[PET-OMAD-S (machine-learned potential)] InAl₃As₄ (P4̄3m, cubic): bulk modulus B = 63 GPa